Calculated properties

Calculations on Cd2Hg2SSe2Te (Pm, No. 6) with DFT (r2SCAN) yield a V/N of 29.7 Å³/atom.